DFT results

At the SevenNet-0 (machine-learned potential) level, ordered Sn0.4Ge0.6Se0.4Te0.6 [Cm] shows a Hill shear modulus of 12.03 GPa, a Hill-averaged Young's modulus of 30.66 GPa, a Poisson's ratio (Voigt–Reuss–Hill average) of 0.275, an aggregate compressional wave velocity VP of 2.609 km s⁻¹, a transverse sound velocity vt of the polycrystalline aggregate of 1.454 km s⁻¹ and an elastic-constant Debye temperature TD of 156.7 K.

At the DFT-PBEsol level, a (0 1 0) slab of Mn3As2 [C2/m] (3.5 Å thick film) shows an E_surf of 1.31 J/m^2.

At the PET-OMat-S (machine-learned potential) level, Ti4Ni4PtGeSi2 [Pm] shows a Hill shear modulus of 68.23 GPa, a Hill-averaged Young's modulus of 180.1 GPa, a highest zone-center phonon frequency of the computed cell of 412.7 cm-1, a Ti2Ni2GeSi–Ti2Ni2PtSi mixing energy (P21/m endmembers as reference) of 10.12 meV atom⁻¹, a Poisson's ratio (Voigt–Reuss–Hill average) of 0.320 and an aggregate compressional wave velocity VP of 5.862 km s⁻¹.

According to DFT-PBEsol, a (1 1 0) slab of ordered Zr0.5Ti0.5N [P4/mmm] (8.9 Å thick film) has a mean density of states in a window of roughly ±0.2 eV centred on EF of 0.448 states/eV per atom.